Simulation summary

LaAlO3 in its perovskite form, (001) film at +3% biaxial strain, space group Imma, pseudocubic axes a ≤ b by PBEsol on r2SCAN+rVV10 geometries (remark: not checked against measurements) => mean Born effective charge of La along a 4.49 e, mean Born effective charge of La along b 4.49 e, mean Born effective charge of La along c 4.25 e, mean Born effective charge of Al along a 2.96 e, mean Born effective charge of Al along b 2.96 e, mean Born effective charge of Al along c 2.92 e
rutile TiO2 with 2 La for Ti and 1 Mo for Ti in 8 formula units, lowest arrangement found, stress-free, space group P1, the ideal rutile cell's axes a ≤ b by PBEsol on r2SCAN+rVV10 geometries (remark: not checked against measurements; the rutile cell is partly reconstructed) => mean Born effective charge of La along a 4.50 e, mean Born effective charge of La along b 4.46 e, mean Born effective charge of La along c 5.08 e, mean Born effective charge of Ti along a 4.87 e, mean Born effective charge of Ti along b 4.69 e, mean Born effective charge of Ti along c 4.91 e
LaScO3 in its perovskite form, coherently strained (001) film, biaxial ε_∥ = +3%, P21/m symmetry, referred to pseudocubic axes with b ≥ a by PBEsol on r2SCAN+rVV10 geometries (remark: not checked against measurements) => mean Born effective charge of La along a 3.92 e, mean Born effective charge of La along b 4.32 e, mean Born effective charge of La along c 4.29 e, mean Born effective charge of Sc along a 3.98 e, mean Born effective charge of Sc along b 3.96 e, mean Born effective charge of Sc along c 4.19 e
perovskite-type SrHfO3 with 2 La and 1 vacancy, both on the Sr sublattice, per 8 formula units, min-energy config. found, stress = 0, SG Pm, axes a_pc ≤ b_pc ≤ c_pc by PBEsol on r2SCAN+rVV10 geometries (remark: not checked against measurements) => mean Born effective charge of La along a 4.22 e, mean Born effective charge of La along b 3.94 e, mean Born effective charge of La along c 3.79 e, mean Born effective charge of Sr along a 2.44 e, mean Born effective charge of Sr along b 2.50 e, mean Born effective charge of Sr along c 2.64 e
perovskite SrTiO3 with 1 La for Sr and 1 Na for Sr in 8 formula units, lowest arrangement found, stress-free, space group C2, pseudocubic axes a ≤ b ≤ c by PBEsol on r2SCAN+rVV10 geometries (remark: not checked against measurements) => mean Born effective charge of La along a 4.16 e, mean Born effective charge of La along b 4.16 e, mean Born effective charge of La along c 4.11 e, mean Born effective charge of Ti along a 7.17 e, mean Born effective charge of Ti along b 7.17 e, mean Born effective charge of Ti along c 7.13 e
perovskite-type BaTiO3 with 2 La and 1 vacancy, both on the Ba sublattice, per 8 formula units, lowest-energy configuration found, zero stress, space group Cm, pseudocubic axes with a ≤ b ≤ c by PBEsol on r2SCAN+rVV10 geometries (remark: not checked against measurements) => mean Born effective charge of La along a 4.36 e, mean Born effective charge of La along b 4.16 e, mean Born effective charge of La along c 4.16 e, mean Born effective charge of Ba along a 2.75 e, mean Born effective charge of Ba along b 2.80 e, mean Born effective charge of Ba along c 2.80 e
(La, W) co-doped rutile TiO2 with 2 La and 1 W on Ti sites in 8 formula units, most stable ordering identified (P1), optimized at zero stress, undistorted rutile axes labeled so that a ≤ b by PBEsol on r2SCAN+rVV10 geometries (remark: not checked against measurements; the rutile cell is partly reconstructed) => mean Born effective charge of La along a 4.51 e, mean Born effective charge of La along b 4.46 e, mean Born effective charge of La along c 5.00 e, mean Born effective charge of Ti along a 4.90 e, mean Born effective charge of Ti along b 4.72 e, mean Born effective charge of Ti along c 4.97 e
(La, Na) co-doped Ruddlesden-Popper Sr2TiO4 (2 La and 2 Na on Sr sites per 4 formula units), lowest arrangement found, stress-free, space group Cmm2, the ideal Ruddlesden-Popper cell's axes a ≤ b by PBEsol on r2SCAN+rVV10 geometries (remark: not checked against measurements) => mean Born effective charge of La along a 3.91 e, mean Born effective charge of La along b 3.99 e, mean Born effective charge of La along c 3.93 e, mean Born effective charge of Na along a 1.09 e, mean Born effective charge of Na along b 1.09 e, mean Born effective charge of Na along c 1.40 e
LaLuO3 in its perovskite form, coherently strained (001) film, biaxial ε_∥ = -2%, P21/m symmetry, referred to pseudocubic axes with b ≥ a by PBEsol on r2SCAN+rVV10 geometries (remark: not checked against measurements) => mean Born effective charge of La along a 4.28 e, mean Born effective charge of La along b 3.82 e, mean Born effective charge of La along c 4.33 e, mean Born effective charge of Lu along a 3.90 e, mean Born effective charge of Lu along b 3.81 e, mean Born effective charge of Lu along c 3.82 e
(La, Sb) co-doped rutile TiO2 with 1 La and 1 Sb on Ti sites in 8 formula units, most stable ordering identified (C2), optimized at zero stress, undistorted rutile axes labeled so that a ≤ b by PBEsol on r2SCAN+rVV10 geometries (remark: not checked against measurements; the rutile cell is partly reconstructed; functionals give different forms of the rutile cell) => mean Born effective charge of La along a 4.19 e, mean Born effective charge of La along b 4.19 e, mean Born effective charge of La along c 5.54 e, mean Born effective charge of O along a -2.60 e, mean Born effective charge of O along b -2.60 e, mean Born effective charge of O along c -2.89 e